First-principles data

| crystal | space group | system | theory | remark | result | experiment |
|---|---|---|---|---|---|---|
| CoFePd₆ | P4/mmm | -2.25% (001) biaxial strain | rVV10 | - | average DOS within approximately ±0.2 eV of the Fermi level 1.208 states/eV per atom; spin polarisation near the Fermi level -63.06 %; maximum local spin moment 3.277 μ_B; MAE per atom (> 0 for easy axis) 0.048 meV atom⁻¹; volumetric magnetocrystalline anisotropy Kmc (positive for easy axis, negative for easy plane) 0.525 MJ/m³; orbital moment of the most magnetic element 0.080 μ_B | - |
| Ti3Fe4Sn | P4/mmm | on the lattice of Ti3Fe4Ga | r2SCAN | - | average DOS within approximately ±0.2 eV of the Fermi level 0.222 states/eV per atom | - |
| BiIn₂P | I4̄2d | - | r2SCAN+rVV10 | doubtful: it includes the strain energy of another functional's geometry | ΔHf -0.2 eV/atom | - |
| CrCu₂Na₂Te₄ | C2/m | - | LDA | - | average DOS within approximately ±0.2 eV of the Fermi level 0.325 states/eV per atom; spin polarisation near the Fermi level 15.95 %; maximum local spin moment 3.282 μ_B | - |
| Ir3CuAl4 | I4/mmm | I4/mmm order with 42% unlike pairs | OFR2 | doubtful: it includes the strain energy of another functional's geometry | ΔHf -0.8 eV/atom | - |
| Ni3AuIn2 | P6/mmm | - | LDA | - | average DOS within approximately ±0.2 eV of the Fermi level 0.769 states/eV per atom | - |
| Ba₂RuS₆Sr | I4/m | under 3 GPa | r2SCAN | doubtful: the average over energy may be far from the value at the Fermi level itself, and can even change the other way | average DOS within approximately ±0.2 eV of the Fermi level 0.337 states/eV per atom | - |
| Bi₄CuPd₃Sr₂ | P4̄m2 | uniaxial strain ∥ [100]: -2.4%, transverse dimensions constant | HISS | - | average DOS within approximately ±0.2 eV of the Fermi level 0.372 states/eV per atom; strain energy 3.636 meV atom⁻¹; uniaxial stress σ (positive in tension) -2.143 GPa | - |
| C10H4As2S2 | P21/c | - | rVV10 | - | cell volume per atom 15 A^3/atom | - |
| Te₄Ti₂V | P1̄ | (001) in-plane biaxial strain of +2.4%, no out-of-plane cell relaxation | CHGNet 0.3.0 (machine-learned potential) | - | strain energy 4.996 meV atom⁻¹; avg. in-plane stress (+ = tension) 1.390 GPa | - |
| KLaO₆Ti₂ | P4/mmm | - | MACE-MPA-0 (machine-learned potential) | - | bulk modulus B 181 GPa | - |
| CaO₂Zn | P2₁/m | under 2 GPa | AM05 | - | calculated band gap 2.1 eV | - |
| Cl₆Mn₂Pb | P3̄1m | -2% axial strain in the [0001] direction | PBEsol | - | net magnetic moment μ 1.1 μB per atom | - |
| C₆H₈As₂ | P2₁/c | - | r2SCAN+D3(BJ) | - | reciprocal of the direction-averaged inverse hole effective mass 0.429 mₑ | - |
| WTeO6 | Cmmm | - | r2SCAN | - | cell volume per atom 15 A^3/atom | - |
| Cu₃K₂P₂Rb | R3̄m | - | HSE06 | - | elastic stiffness constant C33 51.22 GPa; elastic stiffness constant C44 17.29 GPa; Poisson's ratio from the Hill-averaged bulk and shear moduli 0.288; isotropic aggregate VP 3.545 km/s; aggregate shear-wave velocity VS 1.933 km/s; Debye temperature from elastic constants 221.1 K | - |
| Nb₃S₇TeW | Pm | under 1.5 GPa | SOGGA | - | average DOS within approximately ±0.4 eV of the Fermi level 0.605 states/eV per atom | - |
| Mn₃Rh | P4̄m2 | - | LDA | - | average DOS within approximately ±0.4 eV of the Fermi level 1.213 states/eV per atom; maximum local spin moment 1.502 μ_B | Mn3Rh (Pm-3m): ordered moment 3.5 μB (for Mn, triangular structure, neutron diffraction) |
| BiInO3 | Pcca | - | r2SCAN | - | ΔHf -1.5 eV/atom | - |
| NiAs-type NbS | - | -3% axial strain in the [11̄00] direction | HSE06 | - | calculated band gap 0.0 eV | - |
| AuK₃O₂Rb₂Te | P4̄m2 | - | PBEsol | - | me* 0.93 mₑ | - |
| Al₂Co₃Fe | P4/mmm | +0.5% axial strain in the [001] direction | MGGAC | - | average DOS within approximately ±0.2 eV of the Fermi level 0.222 states/eV per atom; maximum local spin moment 3.032 μ_B | - |
| Cl₆GaInMn | P312 | ferromagnetic (101̄0) planes stacked antiferromagnetically | PBEsol | - | calculated density 3.153 g cm⁻³; nearest-neighbor distance averaged over all atoms 2.476 Å | - |
| Cu5Ir | Amm2 | - | HSE06 | doubtful: it includes the strain energy of another functional's geometry | ΔHf 0.1 eV/atom | - |